According to DFT-PBEsol, Hf0.5Zr0.5O2 (polar orthorhombic Pca2₁) doped with Al on 6.25% of the cation sublattice and charge-balanced by vacancies on 1.56% of O sites ((111) film at 0% biaxial strain, one quasi-random Hf15Zr15Al2O63 cell) (remark: not checked against measurements) has a mean static relative permittivity at constant strain of 26.8, a through-thickness static dielectric constant at fixed strain of 28.3, an ε∞ (mean) of 5.21, a static dielectric constant along the long a axis at fixed strain of 21.6, a static dielectric tensor component ε22 at constant strain of 27.1 and a static k value along the polar c axis at fixed strain of 31.5.
According to PBEsol ΔSCF on r²SCAN+rVV10 geometries, an O atom (in Cl4HMoO; bonded to H and Mo; donating an H bond to O) of the adsorbed product of the step O-H* + MoOCl4 → O-MoCl4(OH)* on α-cristobalite SiO2(101) with 4.9 Q³ silanols/nm² (coverage 0.61 per nm²) (remark: its lab check passed, but had no case like this; the product may have lower forms) has an O 1s binding energy (referenced to the vacuum level of the adsorbate-free surface, calibrated to one measured line) of 537.69 eV and an oxygen 1s core-electron binding energy shift (ΔCEBE) from the same level in the substrate of -0.25 eV.